Simulation summary

Task: estimate the RPBE on r2SCAN geometries result for vacancy-mediated migration of nickel in AlTa₂C (space group P6₃/mmc) (replacing aluminum, with an aluminum-site vacancy as its partner) (remark: not checked against measurements; a lower path may be missing; activation energies built on it missed their lab check).
Answer: in-plane migration barrier, (001) plane 0.65 eV and highest saddle-point energy for solute jumps, relative to the most stable solute–vacancy pair 0.62 eV